Simulation summary

Q: What does HSE06 on r²SCAN geometries give for an O atom (bonded to 1 In and 2 Ga; 3.66 Å from the defect) at an O vacancy with one H 2.4 Å away (charge -1; as H on metal; the missing O was bonded to 1 In and 2 Ga; the metals nearest to the vacant site are Ga at 1.3 Å, In at 1.9 Å, Ga at 2.2 Å, Ga at 3.6 Å and In at 3.6 Å) in amorphous In-Ga-O with In:Ga = 1:1 (remark: such values missed their lab check; a learned potential made the glass; metals trap two of the electrons, and in HSE06 such forms are almost never as stable as charge +1)?
A: The electric quadrupole coupling constant C_Q of the O-17 nucleus is 4.66 MHz.

Q: What does HSE06 hybrid DFT give for an added Cl atom (bonded to 1 Si at 2.06 Å; 0.5 Å into the amorphous SiO2 from the interface) at a Si dangling bond (backed by three Si) with added Cl (charge 0; 0.4 Å into the Si from the interface) in a stack of nitrided Si(001)/SiO2 stack (remark: one small model of the interface)?
A: The IAO-derived net atomic charge q(Cl) in the ground state is -0.27 e.

Q: What does PBEsol on r²SCAN geometries give for Os on Ir's site in IrAl (Pm-3m) (remark: not checked against measurements)?
A: The Os impurity formation energy, referenced to bulk Os and bulk Ir is 0.43 eV.

Q: What does r²SCAN+rVV10 give for free-standing graphene with a divacancy and a single H atom (at its deepest site) (remark: bonds of the sheet break open)?
A: The distance from the midplane of the sheet is 0.01 angstrom, the Bader net charge Q_H is 0.13 e, the PAW-sphere magnetic moment of H is 0.01 μB, the nearest-neighbor distance from guest H to sheet C is 1.10 angstrom, the maximum displacement d_max of any atom in the sheet is 0.41 angstrom and the total spin magnetic moment is 1 μB.

Q: What does ωB97X-D3(BJ) give for the transition state of the gas-phase reaction MoH2Cp2 + SiF(OH)(OSiH3)2 → MoH(OSiF(OSiH3)2)Cp2 + H2 (singlet path; second reactant: a molecular model of a silanol beside a fluoride; surface modeled: silica)?
A: The Mo-H distance (breaking bond) is 2.34 angstrom, the MBO(Mo–H) for the breaking bond is 0.23, the H-O distance (breaking bond) is 1.78 angstrom, the MBO(H–O) for the breaking bond is 0.02, the r_Mo–O (forming bond) is 2.76 angstrom and the MBO of the forming Mo–O bond is 0.17.

Task: estimate the PBE0-D3(BJ) on r²SCAN+rVV10 geometries result for the reaction Ge-Se + HBr → Ge-Br + H-Se of one molecule with one Ge-Se bond in a-GeSe2 (at one 2.65 Å bond picked as typical, with the attacked Ge bonded to 3 Se, and the leaving Se to 3 Ge at angles of 97° and 105° to the bond) (remark: not checked against measurements; a learned potential made the glass).
Answer: encounter complex energy relative to the infinitely separated molecule and glass 0.00 eV

Task: estimate the optB88-vdW//rev-vdW-DF2 result for the reaction MoH2Cp2* + O* → MoH2(cyclo[CCHCHCHCH])(Cp)* + OH* on Mo(110) (remark: this method puts whole depositions too far uphill; an adsorbate's ring lies on the surface, and has nearly left its metal).
Answer: ΔE_rxn (species adsorbed separately) 0.36 eV

Q: What does HSE06//r²SCAN+rVV10 give for a rearranged form of bare monoclinic ZrO2(001), after adsorbing 5.6 HF per nm² (1.07 nm² cell) (remark: a rebuilt layer, which a real surface needn't reach)?
A: The modification-induced vacuum level shift, measured against the potential deep inside the slab is -0.66 eV.

Q: What does RPBE ΔSCF on r²SCAN+rVV10 geometries give for a surface Cu atom (bonded to 7 Cu, and to O of the adsorbate; level with the adsorbate-free surface's top heavy atom; one of 3 alike) beside the adsorbed product of the step MoO2Cl2 → MoO2Cl* + Cl* on adsorbate-free Cu (110) facet (coverage 0.93 per nm²) (remark: its lab check passed, but had no case like this; not fully relaxed in its magnetic state; the product may have lower forms)?
A: The Cu 2p3/2 core-level binding energy relative to EF (calibrated against one experimental peak) is 932.50 eV and the Cu 2p3/2 CLS relative to the substrate component is -0.31 eV.

Q: What does DFT-LDA give for polar orthorhombic Hf0.5Zr0.5O2 (Pca2₁) with N on 3.12% of anion sites, charge-compensated by vacancies on 1.56% of O sites (clamped to the polar phase's (111) plane at +2% biaxial strain, in its own lowest orientation, one quasi-random Hf16Zr16O61N2 cell) (remark: not checked against measurements)?
A: The shortest pseudocubic lattice parameter is 5.041 angstrom, the intermediate pseudocubic lattice parameter is 5.060 angstrom and the longest pseudocubic lattice parameter is 5.246 angstrom.

Task: estimate the DFT (PBEsol) result for N diffusion along the Σ3 (112)[1-10] symmetric tilt grain boundary in fcc Ir (remark: the same calculation in r2SCAN missed its lab check).
Answer: diffusion activation energy along [1-10], including any defect formation 0.58 eV, diffusion activation energy along [11-1], including any defect formation 1.57 eV, activation energy in the easiest direction minus the bulk value -1.52 eV and activation energy in the easiest direction minus the bulk value, plus the segregation energy -2.35 eV

Q: What does transition-state theory on r²SCAN+rVV10 give for the reaction SiH4(g) + H* → SiH3* + H2(g) (exchange with a surface group; the molecule's Si atom gives one of its own H atoms to the leaving group, and takes the surface's) at a surface Sn atom next to Ge on H-covered Ge(001)-2×1 (2.56 nm² cell) (remark: not checked against measurements; a lower path may exist)?
A: The log10 r (r in s⁻¹ per free site), from the gas phase at 1 Torr and 300 °C is -13.7, the log10 r (r in s⁻¹ per free site), from the gas phase at 1 Torr and 400 °C is -10.8, the log10 r (r in s⁻¹ per free site), from the gas phase at 1 Torr and 500 °C is -8.6 and the log10[k(300 °C)/s⁻¹], starting from the adsorbed state is -6.1.